First-principles data

[r2SCAN with spin-orbit coupling] cubic NaCaBi intermetallic (#216): spin splitting at the top of the valence band with the r2SCAN meta-GGA = 0.000 meV, r²SCAN spin-splitting energy ΔE at the CBM = 0.000 meV, Rashba coupling strength αR at the bottom of the conduction band in r2SCAN = 0.00 eV Å, ΔE_valley (VBM, r2SCAN) = 0.000 meV
[r2SCAN with spin-orbit coupling] cubic rubidium copper rhodium chloride (Rb₂CuRhCl₆) (#225): spin splitting at the top of the valence band with the r2SCAN meta-GGA = 0.000 meV, Rashba parameter at the VBM (r2SCAN) = 0.00 eV Å, r²SCAN spin-splitting energy ΔE at the CBM = 0.000 meV, Rashba coupling strength αR at the bottom of the conduction band in r2SCAN = 0.00 eV Å, ΔE_valley (VBM, r2SCAN) = 0.000 meV
[r2SCAN with spin-orbit coupling] trigonal Lu₂CI₂ (#164): spin splitting at the top of the valence band with the r2SCAN meta-GGA = 0.000 meV, Rashba parameter at the VBM (r2SCAN) = 0.00 eV Å, r²SCAN spin-splitting energy ΔE at the CBM = 0.000 meV, Rashba coupling strength αR at the bottom of the conduction band in r2SCAN = 0.00 eV Å, ΔE_valley (VBM, r2SCAN) = 0.000 meV
[r2SCAN with spin-orbit coupling] orthorhombic ThI₂Br₂ (#74): spin splitting at the top of the valence band with the r2SCAN meta-GGA = 0.000 meV, Rashba parameter at the VBM (r2SCAN) = 0.00 eV Å, r²SCAN spin-splitting energy ΔE at the CBM = 0.000 meV, Rashba coupling strength αR at the bottom of the conduction band in r2SCAN = 0.00 eV Å, ΔE_valley (VBM, r2SCAN) = 0.000 meV
[r2SCAN with spin-orbit coupling] tetragonal radium palladium uranium oxide (Ra₂PdUO₆) (#87): spin splitting at the top of the valence band with the r2SCAN meta-GGA = 0.000 meV, Rashba parameter at the VBM (r2SCAN) = 0.00 eV Å, r²SCAN spin-splitting energy ΔE at the CBM = 0.000 meV, Rashba coupling strength αR at the bottom of the conduction band in r2SCAN = 0.00 eV Å, ΔE_valley (VBM, r2SCAN) = 0.000 meV
[r2SCAN with spin-orbit coupling] tetragonal cesium lanthanum iodide (CsLa₂I₅) (#140): spin splitting at the top of the valence band with the r2SCAN meta-GGA = 0.000 meV, Rashba parameter at the VBM (r2SCAN) = 0.00 eV Å, r²SCAN spin-splitting energy ΔE at the CBM = 0.000 meV, Rashba coupling strength αR at the bottom of the conduction band in r2SCAN = 0.00 eV Å, ΔE_valley (VBM, r2SCAN) = 0.000 meV
[r2SCAN with spin-orbit coupling] tetragonal HgTl₂GeTe₄ (#121): spin splitting at the top of the valence band with the r2SCAN meta-GGA = 1 meV, Rashba parameter at the VBM (r2SCAN) = 0.11 eV Å, r2SCAN share of the spin texture along one axis near the VBM = 50 %, overall single-axis fraction of the VBM spin texture (r2SCAN) = 50 %, r²SCAN spin-splitting energy ΔE at the CBM = 9 meV
[r2SCAN with spin-orbit coupling] triclinic Mg₃Bi₆Te₂Br₈ (#2): spin splitting at the top of the valence band with the r2SCAN meta-GGA = 0.000 meV, Rashba parameter at the VBM (r2SCAN) = 0.00 eV Å, r²SCAN spin-splitting energy ΔE at the CBM = 0.000 meV, Rashba coupling strength αR at the bottom of the conduction band in r2SCAN = 0.00 eV Å, ΔE_valley (VBM, r2SCAN) = 0.000 meV